amorphous 1:3:6 indium-gallium-zinc oxide, Zn atom (bonded to 3 O; to 4 O without the defect; 1.36 Å from the defect) at an O vacancy with one H 4.2 Å away (charge -1; as H on metal; the missing O was bonded to 1 Ga and 3 Zn; the metals nearest to the vacant site are Zn at 1.4 Å, Zn at 1.4 Å, Zn at 1.6 Å, Zn at 3.4 Å and Zn at 3.4 Å) / HSE06 on r2SCAN geometries (remark: such values missed their lab check; a learned potential made the glass; metals trap two of the electrons, and in HSE06 such forms are almost never as stable as charge +1) / quadrupole coupling C_Q of ⁶⁷Zn 13.0 MHz
a-InZnO (In:Zn = 1:1), Zn atom (bonded to 5 O; to 4 O without the defect; 2.51 Å from the defect) at interstitial H (charge -1; as a hydroxyl; nearest metals Zn at 2.5 Å, Zn at 2.7 Å, In at 2.8 Å, In at 2.8 Å and In at 3.0 Å) / r2SCAN (remark: such values missed their lab check; a learned potential made the glass; it may ionize in a larger cell; metals trap two of the electrons, and in HSE06 such forms are almost never as stable as charge +1) / quadrupole coupling C_Q of ⁶⁷Zn 16.3 MHz / field-gradient asymmetry η 0.79
a-InZnO (In:Zn = 1:2), Zn atom (bonded to 4 O; to 5 O without the defect; 1.80 Å from the defect) at an O vacancy (charge 0; the missing O was bonded to 1 In and 3 Zn; nearest metals Zn at 1.5 Å, Zn at 1.7 Å, Zn at 1.8 Å, In at 2.8 Å and In at 2.9 Å) / r2SCAN (remark: such values missed their lab check; a learned potential made the glass) / quadrupole coupling C_Q of ⁶⁷Zn -23.2 MHz / field-gradient asymmetry η 0.18
amorphous 1:2:1 indium-gallium-zinc oxide, Zn atom (bonded to 4 O at 1.87 to 2.12 Å), defect-free, quenched sample 8 / r2SCAN (remark: such values missed their lab check; a learned potential made the glass) / quadrupole coupling C_Q of ⁶⁷Zn -22.9 MHz / field-gradient asymmetry η 0.86
amorphous In-Ga-Zn oxide (In:Ga:Zn = 10:1:1), Zn atom (bonded to 4 O; 3.63 Å from the defect) at an O vacancy (charge 0; the missing O was bonded to 3 In; nearest metals In at 2.1 Å, In at 2.2 Å, In at 2.8 Å, In at 3.6 Å and In at 3.6 Å) / HSE06 on r2SCAN geometries (remark: such values missed their lab check; a learned potential made the glass; it may ionize in a larger cell; includes a lasting rearrangement of the glass) / quadrupole coupling C_Q of ⁶⁷Zn 26.7 MHz
a-GaZnO (Ga:Zn = 1:2), Zn atom (bonded to 4 O at 1.86 to 2.12 Å), defect-free, quenched sample 6 / r2SCAN (remark: such values missed their lab check; a learned potential made the glass) / quadrupole coupling C_Q of ⁶⁷Zn -35.5 MHz / field-gradient asymmetry η 0.09
amorphous In-Ga-Zn oxide (In:Ga:Zn = 2:1:2), Zn atom (bonded to 4 O at 1.94 to 2.05 Å) (the higher in coupling of 2 such), defect-free, quenched sample 5 / HSE06 on r2SCAN geometries (remark: such values missed their lab check; a learned potential made the glass) / quadrupole coupling C_Q of ⁶⁷Zn 25.1 MHz
amorphous 1:4:1 indium-gallium-zinc oxide, Zn atom (bonded to 5 O; 3.92 Å from the defect) at an O vacancy holding one H (charge -1; as H on metal; the missing O was bonded to 3 Ga; nearest metals Ga at 1.6 Å, Ga at 1.7 Å, Ga at 2.1 Å, Ga at 3.4 Å and Ga at 3.5 Å) / r2SCAN (remark: such values missed their lab check; a learned potential made the glass; metals trap two of the electrons, and in HSE06 such forms are almost never as stable as charge +1) / quadrupole coupling C_Q of ⁶⁷Zn 14.5 MHz / field-gradient asymmetry η 0.56
a-GaZnO (Ga:Zn = 1:5), Zn atom (bonded to 4 O; 3.88 Å from the defect) at an O vacancy (charge 0; the missing O was bonded to 1 Ga and 2 Zn; nearest metals Ga at 1.5 Å, Zn at 1.5 Å, Zn at 1.8 Å, Ga at 3.1 Å and Zn at 3.2 Å) / HSE06 on r2SCAN geometries (remark: such values missed their lab check; a learned potential made the glass) / quadrupole coupling C_Q of ⁶⁷Zn 25.7 MHz
amorphous In-Ga-Zn oxide (In:Ga:Zn = 5:1:6), Zn atom (bonded to 5 O at 2.02 to 2.35 Å), defect-free, quenched sample 5 / HSE06 on r2SCAN geometries (remark: such values missed their lab check; a learned potential made the glass; the sign means little, as η is near 1) / quadrupole coupling C_Q of ⁶⁷Zn -14.1 MHz
amorphous In-Ga-Zn oxide (In:Ga:Zn = 1:1:4), Zn atom (bonded to 5 O at 1.96 to 2.27 Å), defect-free, quenched sample 5 / r2SCAN (remark: such values missed their lab check; a learned potential made the glass) / quadrupole coupling C_Q of ⁶⁷Zn -16.8 MHz / field-gradient asymmetry η 0.47
amorphous In-Zn oxide (In:Zn = 1:5), Zn atom (bonded to 4 O at 1.94 to 2.01 Å) (the lower in coupling of 2 such), defect-free, quenched sample 6 / HSE06 on r2SCAN geometries (remark: such values missed their lab check; a learned potential made the glass; the sign means little, as η is near 1) / quadrupole coupling C_Q of ⁶⁷Zn -12.8 MHz
amorphous 5:1:3 indium-gallium-zinc oxide, Zn atom (bonded to 4 O; 3.64 Å from the defect) at an O vacancy holding two H (charge 0; as two H on metals; the missing O was bonded to 2 In, 1 Ga and 1 Zn; nearest metals Zn at 2.1 Å, Ga at 2.1 Å, In at 2.2 Å, In at 2.3 Å and In at 3.4 Å) / r2SCAN (remark: such values missed their lab check; a learned potential made the glass) / quadrupole coupling C_Q of ⁶⁷Zn -17.0 MHz / field-gradient asymmetry η 0.55
a-GaZnO (Ga:Zn = 1:1), Zn atom (bonded to 4 O; 3.42 Å from the defect) at an O vacancy (charge 0; the missing O was bonded to 2 Ga and 2 Zn; nearest metals Ga at 1.2 Å, Ga at 1.6 Å, Zn at 2.4 Å, Zn at 2.4 Å and Zn at 3.4 Å) / LAK on r2SCAN geometries (remark: such values missed their lab check; a learned potential made the glass) / quadrupole coupling C_Q of ⁶⁷Zn 21.4 MHz
amorphous In-Zn oxide (In:Zn = 1:3), Zn atom (neighbours O at 1.83, 1.86 and 1.97 Å; nearest metal Zn at 2.91 Å; 2.24 Å from the defect) at an O vacancy (charge +2; the missing O was bonded to 1 In and 3 Zn; nearest metals Zn at 2.2 Å, Zn at 2.4 Å, Zn at 2.4 Å, In at 2.6 Å and Zn at 3.1 Å) / LAK on r2SCAN geometries (remark: such values missed their lab check; a learned potential made the glass) / quadrupole coupling C_Q of ⁶⁷Zn 52.3 MHz / field-gradient asymmetry η 0.61
amorphous 2:1:3 indium-gallium-zinc oxide, Zn atom (bonded to 4 O; 3.34 Å from the defect) at interstitial H (charge -1; as H on metal; nearest metals Zn at 1.7 Å, In at 1.8 Å, Zn at 2.7 Å, Zn at 2.8 Å and Zn at 3.0 Å) / LAK on r2SCAN geometries (remark: such values missed their lab check; a learned potential made the glass; usually not the lowest form at this charge; includes a lasting rearrangement of the glass) / quadrupole coupling C_Q of ⁶⁷Zn -19.4 MHz